| Compound | Symmetry | System | Functional | Remark | Result |
|---|---|---|---|---|---|
| NaYOsH6 | F-43m, #216 | pressure: 12 GPa | DFT (PBEsol) | without LO-TO splitting | top zone-centre optical mode 2004 cm⁻¹ |
| Ba2Ir2Zn | R-3m, #166 | - | HSEsol | - | theoretical electronic band gap 0.00 eV |